Computed values

gas-phase dissociative ionization e⁻ + NbO(OH)(OiPr)2 → NbO(OiPr)2 + OH⁺ + 2 e⁻ / r2SCAN-D4//ωB97X-D3(BJ) (remark: not checked against measurements) / thermodynamic threshold energy at 0 K: 18.06 eV
the gas-phase ion-pair formation e⁻ + NbCl5(NHMe2) → NbCl5⁻ + HNMe2⁺ + e⁻ / B2GP-PLYP-D3(BJ)//ωB97X-D3(BJ) (remark: not checked against measurements) / thermodynamic threshold energy at 0 K: 6.38 eV
gas-phase dissociative electron attachment e⁻ + CF3CHFCF3 → i-C3F7 + H⁻, parent molecule: 1,1,1,2,3,3,3-heptafluoropropane / CCSD(T)//ωB97X-D3(BJ) (remark: not checked against measurements) / thermodynamic threshold energy at 0 K: 3.67 eV
the gas-phase ion-pair formation e⁻ + Si(OMe)3(acac) → Si(OMe)2(acac)⁺ + OCH3⁻ + e⁻, acac: acetylacetonato / PBE0-D3(BJ)//ωB97X-D3(BJ) (remark: not checked against measurements) / thermodynamic threshold energy at 0 K: 6.95 eV
gas-phase dissociative electron attachment e⁻ + TeCl(NEt2) → TeCl + NEt2⁻ / PBE0-D3(BJ)//ωB97X-D3(BJ) (remark: not checked against measurements) / thermodynamic threshold energy at 0 K: 1.32 eV
gas-phase dissociative electron attachment e⁻ + Pd(NH₂)(acac) → Pd(NH₂)⁻ + acac, acac: acetylacetonato / r2SCAN-D4//ωB97X-D3(BJ) (remark: not checked against measurements) / thermodynamic threshold energy at 0 K: 1.96 eV
the gas-phase dissociative ionization e⁻ + Fe(CO)3(N2) → Fe(CO)3 + N2⁺ + 2 e⁻ / CCSD(T)//ωB97X-D3(BJ) (remark: not checked against measurements; some of this molecule's thresholds have a large triples correction; spin-contaminated) / thermodynamic threshold energy at 0 K: 16.35 eV
reaction WCl₅(py)(g) + e⁻ → WCl₄(py)(g) + Cl⁻(g), py: pyridine / B2GP-PLYP-D3(BJ)//ωB97X-D3(BJ) (remark: not checked against measurements) / thermodynamic threshold energy at 0 K: -0.61 eV